MS2 predicts that SrPtH4 (Immm) (remark: doubtful: it includes the strain energy of another functional's geometry) has a formation energy of -0.5 eV per atom.
DSH gives Bi1 O4 Rb2 Sb1 (C2) a calculated band gap of 4.2 eV.
PBEsol gives Bi1 Ca1 Sn2 (P4/mmm) a lowest optical phonon at the zone centre (negative if imaginary) of 59.99 cm⁻¹.
PBEsol gives YPd3Al2 (P6/mmm) a volume of 17 Å³ per atom.